Computed values

compound; symmetry; case; method; remark; ionization potential [eV]
GeSb2SeTe3; R3m, #160; 2D slab, 1-layer slab; DFT-LDA; doubtful; 5.45
Zr3S4Se2; C2/m; sheet, 2 layers; DFT-LDA; -; 6.06